DFT results

Task: estimate the PBE0-D3(BJ)/SMD//B3LYP-D4 result for oxidation by aqueous H₂O₂ of the Si–H bond in SiGeSn modeled as a Si(SiH₃)(SnH₃)(OH)–H cluster (single-step oxidation in 1 M etchant, 3 extra water molecules treated explicitly) (remark: this method missed its lab check).
Answer: Gibbs energy of the transition state relative to the separated reactants (Si-O forms, H-O forms, Si-H breaks and O-O breaks, 25 °C) 124.9 kJ/mol

Task: estimate the PBE0-D3(BJ)/SMD//B3LYP-D4 result for the aqueous cleavage of the Si-Si bond of SiH(SiH3)2-SiH3 (a cluster model of silicon) by water (1 further explicit water, in pure water, direct path with no adduct) (remark: this method missed its lab check; a structure keeps a stray imaginary mode).
Answer: Gibbs energy of the transition state relative to the separated reactants (Si-O forms, Si-Si breaks and H transfer, 25 °C) 160.5 kJ/mol

Q: What does PBE0-D3(BJ)/SMD//B3LYP-D4 give for the aqueous oxidation of the Si-Ge bond of SiH2-Ge on an edge of a ten-atom cage cut from silicon and capped with H, as on a (100) face, with Si elsewhere (a cluster model of SiGe) by peracetic acid (single-step oxidation in 1 M etchant, 3 extra water molecules treated explicitly) (remark: this method missed its lab check; a structure keeps a stray imaginary mode)?
A: The Gibbs energy of the transition state relative to the separated reactants (Ge-O forms, Si-O forms, Si-Ge breaks, O-O breaks and H transfer, 25 °C) is 102.0 kJ/mol.

Task: estimate the ωB97M-V/C-PCM//B3LYP-D4 result for the Ge-Ge bond of the germanium cluster model Ge(GeH₃)₃-GeH₃ undergoing oxidation by H₂O₂ plus NH₃ in aqueous solution (3 extra waters included explicitly, relative to the preassociated etchant at 1 M, single-step oxidation path) (remark: this method missed its lab check; probably too high, as this functional overestimates saddles with a long O-O bond).
Answer: Gibbs energy of the transition state relative to the separated reactants (2 Ge-O bonds form, Ge-Ge breaks, O-O breaks and H transfer, 25 °C) 155.6 kJ/mol